Computed values

PBE+D3(BJ) predicts that TaW2MoSe8 [Pmm2] (remark: doubtful) has a density of states within about 0.4 eV of the Fermi level of 0.260 states/eV per atom. PBE predicts that HfTi$_4$N$_5$ [R$\bar{3}$m] has a density of states within about 0.4 eV of the Fermi level of 0.399 states/eV per atom. PBEsol predicts that Cu3Al [Pmmn] has a density of states within about 0.4 eV of the Fermi level of 0.309 states/eV per atom. r2SCAN predicts that a nitrogen-on-sulfur substitution in zirconium carbosulfide MAX phase (25% N) (remark: doubtful: the average over energy may be far from the value at the Fermi level itself, and can even change the other way) has a density of states within about 0.4 eV of the Fermi level of 0.225 states/eV per atom. PBEsol gives PbSiGe$_2$ [R3m] a density of states within about 0.4 eV of the Fermi level of 0.171 states/eV per atom. vdW-DF gives W$_2$Mo$_2$Se$_3$Te$_5$ [Pm] a density of states within about 0.4 eV of the Fermi level of 0.292 states/eV per atom. r2SCAN predicts that neutral carbon on the nitrogen site (site 2 of 2) in Hf$_4$CN$_2$ [Cmme] (28-atom cell) has a density of states within about 0.4 eV of the Fermi level of 0.445 states/eV per atom. LDA gives Sr2TiNbO6 [P4/mmm] a density of states within about 0.4 eV of the Fermi level of 0.195 states/eV per atom. PBE predicts that TaMo3CN3 [P3m1] has a density of states within about 0.4 eV of the Fermi level of 0.344 states/eV per atom. PBE+D3(BJ) gives a bromine-on-tellurium substitution in Hf$_3$SSe$_4$Te [P3m1] (1 in 4) (remark: doubtful) a density of states within about 0.4 eV of the Fermi level of 0.168 states/eV per atom. PBEsol gives palladium(II) selenide [P4$_2$/m] a density of states within about 0.4 eV of the Fermi level of 0.220 states/eV per atom. LAK predicts that Y$_2$Zn$_{17}$ [R$\bar{3}$m] has a density of states within about 0.4 eV of the Fermi level of 0.215 states/eV per atom. r2SCAN predicts that a carbon-on-nitrogen substitution in AlBNP [Pmm2] (25% C) has a density of states within about 0.4 eV of the Fermi level of 0.122 states/eV per atom. PBE gives L12 Pt$_3$Ni a density of states within about 0.4 eV of the Fermi level of 1.444 states/eV per atom and a largest spin moment on one atom of 0.887 μB. LDA predicts that an iron-on-cobalt substitution (site 1 of 2) in RuCo$_4$Si$_{10}$ [C2/m] (1 in 8) has a density of states within about 0.4 eV of the Fermi level of 0.430 states/eV per atom. PBEsol predicts that a neutral vacant silicon site (site 3 of 3) in TaSiC$_2$ [P3m1] (36-atom cell) has a density of states within about 0.4 eV of the Fermi level of 0.338 states/eV per atom.